Crystal	Symmetry	System	Method	Result
CdSiBi₂	No. 122	under uniaxial strain of -2% in the [100] direction	sX-LDA	calculated band gap Eg 0.00 eV
InAgZn	No. 187	-	HSE06	C44 -8.85 GPa
In₃BAsSb₃	No. 160	-	PBEsol	DOS within ~0.2 eV of EF 0.102 states/eV per atom
Rb₂PoI₆	No. 87	-	PBEsol	C33 20.04 GPa; C44 3.54 GPa; Poisson's ratio (Hill) 0.335; polycrystalline P-wave velocity 1.862 km/s; shear sound speed (polycrystalline) 0.928 km/s; Debye temperature derived from elastic moduli 88.48 K
BC8 elemental silicon	-	under +1.8% shear between [001] and [110]	HSE12s	E_strain 1.373 meV per atom; shear stress 1.377 GPa
CaLaS₂F	No. 129	-	r2SCAN	ΔHf -2.89 eV atom⁻¹
TaZrN₂	No. 26	-	optB88-vdW	calculated band gap Eg 0.00 eV
Ba₂AlIn₃O₈	No. 143	-	TASK	electron effective mass 0.43 m₀
HfV₂Al₂In₂	No. 44	-	LAK	DOS within ~0.4 eV of EF 0.516 states/eV per atom
Rb₂ZrClI₅	No. 107	-	mBEEF	cell volume per atom 44.2 Å³/atom
SrMgS₂O₈	No. 148	+3% equibiaxial strain in (0001), other strain components zero	r2SCAN	softest optical mode frequency at q = 0 (negative if unstable) 69.24 1/cm
Cd3Zn2Se3STe	Cm	-	rev-vdW-DF2	cell volume per atom 27.4 Å³/atom